We ran DFT-PBEsol on ordered Si0.5Ge0.25Sn0.25 [Pmm2, #25] and found that its V/N is 23.9 Å³/atom.